Calculated properties

## hydroxylated monoclinic HfO2(001), with 7.6 bridging OH per nm², after replacing 7.6 OH per nm² by Cl, 1.05 nm² cell
r2SCAN+rVV10 results
shift of the vacuum level from the unmodified surface (against the potential deep in the slab): 0.90 eV

## Si(100)-(2×1), with one H on each dimer atom, after replacing 5.1 H per nm² by F, 1.18 nm² cell
HSE06//r2SCAN+rVV10 results
remark: r2SCAN+rVV10 missed its lab check on level shifts
shift of the vacuum level from the unmodified surface (against the potential deep in the slab): 1.28 eV

## hydroxylated bixbyite In2O3(111) (3.4 bridging OH/nm²) after adsorption of 2.3 HCl/nm², 1.78 nm² cell
RPBE//r2SCAN+rVV10 results
remark: a rebuilt layer, which a real surface needn't reach
shift of the vacuum level from the unmodified surface (against the potential deep in the slab): 1.04 eV

## a rearranged form of amorphous InGaZnO4 with OH, after adsorbing 6.9 HCl per nm², 1.16 nm² cell
HSE06//r2SCAN+rVV10 results
remark: a rebuilt layer, which a real surface needn't reach; one patch of a glass that a learned potential made
shift of the vacuum level from the unmodified surface (against the potential deep in the slab): 2.05 eV

## initially bare (110)-oriented rutile TiO2 after replacement of 3.5 × 10¹⁴ O atoms/cm² with 2 F per atom removed, 1.15 nm² cell
r2SCAN+rVV10 results
remark: sensitive to the slab's thickness
shift of the vacuum level from the unmodified surface (against the potential deep in the slab): 1.19 eV

## Si0.5Ge0.5(100)-2×1 with one Cl per dimer atom, post-replacement of 4.9 Cl/nm² with F, 1.23 nm² cell
HSE06//r2SCAN+rVV10 results
remark: a rebuilt layer, which a real surface needn't reach; one random arrangement of the alloy; r2SCAN+rVV10 missed its lab check on level shifts
shift of the vacuum level from the unmodified surface (against the potential deep in the slab): -0.16 eV

## HF/SiO2(0001) (α-quartz, 0.7 molecules nm⁻² adsorbed on the clean siloxane-bridged surface), 1.44 nm² cell
rev-vdW-DF2//r2SCAN+rVV10 results
remark: a rebuilt layer, which a real surface needn't reach
shift of the vacuum level from the unmodified surface (against the potential deep in the slab): -0.03 eV

## initially bare amorphous Al2O3 surface at an adsorbed HF coverage of 0.9 nm⁻², 1.11 nm² cell
RPBE//r2SCAN+rVV10 results
remark: a rebuilt layer, which a real surface needn't reach; one patch of a glass that a learned potential made
shift of the vacuum level from the unmodified surface (against the potential deep in the slab): 0.24 eV